When BeTe [P63mc] is calculated with r2SCAN+rVV10, the DOS effective mass of electrons m_de is 1.73 mₑ, the DOS effective mass m_d* for holes is 1.00 mₑ, the minimum energy separation to the next conduction band for states near the CBM is 0.06 eV, the effective electron mass m_n* in the direction of lowest mass is 0.31 mₑ, the m*_e along the heaviest axis is 0.92 mₑ and the abs(E_c↑ − E_c↓) is 0.00 eV.